DFT results

formula	space group	case	theory	remark	segregation energy (on the site nearest the fault plane, negative if bound, from the side of the polar fault on which the guest's energy is lower) [eV]
ZnO	P6<sub>3</sub>mc	N_O at the (0001) I1 stacking fault, charge state -1	DFT-r2SCAN	not checked against measurements	-0.013